crystal; system; theory; remark; minimum pseudocubic lattice parameter [angstrom]; intermediate pseudocubic lattice parameter [angstrom]; long-axis lattice parameter of the pseudocubic cell [angstrom]
tetragonal P42/nmc ZrO2 with Ce substituting 12.5% of the cations; lattice-matched to the polar phase's (001) plane under +2% biaxial strain, own minimum-energy orientation, cation disorder from a single Zr28Ce4O64 SQS; DFT (PBEsol); "not checked against measurements; the tetragonal cell is distorted, and is tetragonal only on average"; 5.171; 5.204; 5.395
non-polar orthorhombic (Pbcn) HfO2 with Zr on 50% of the cation sites, with the dopants filling adjacent cation planes in turn, normal to the polar phase's a axis; stress-free, Hf16Zr16O64 cell; r2SCAN+rVV10; -; 4.950; 5.205; 5.696
vacancy-compensated N-doped Hf0.5Zr0.5O2 (monoclinic, P21/c) with 6.25% N on anion sites and 3.12% vacancies on O sites; fully relaxed, single Hf16Zr16O58N4 SQS; DFT (r2SCAN); not checked against measurements; 5.154; 5.197; 5.325
tetragonal polymorph of ZrO2 (P42/nmc) with 3.12% of its cation sites taken by Mg and 6.25% by Ta; fully relaxed, single Zr29Ta2MgO64 SQS; DFT (r2SCAN); not checked against measurements; 5.081; 5.081; 5.228